Computed values

[r2SCAN] La2MgRh3Sn4 (space group P-4m2): N(EF) = 0.63 per eV per atom
[r2SCAN] Co5Ga4Nb (space group P4/mmm): nearest-neighbour Co–Ga distance = 2.47 angstrom, nearest-neighbour Nb–Co distance = 2.66 angstrom